Simulation summary

[r2SCAN+rVV10] Hf0.5Zr0.5O2 (polar orthorhombic Pca2₁) doped with La on 18.8% of the cation sublattice and charge-balanced by vacancies on 4.69% of O sites, unstressed, one Hf13Zr13La6O61 special quasi-random structure, single-domain, long axis labelled 1, positive 3 along the polarization relative to the fluorite parent phase (remark: not checked against measurements; the polar phase is strongly distorted): piezoelectric constant e31 = -0.79 C/m², piezoelectric constant e32 = -0.20 C/m², piezoelectric constant e15 = 0.23 C/m², piezoelectric constant e24 = 0.72 C/m²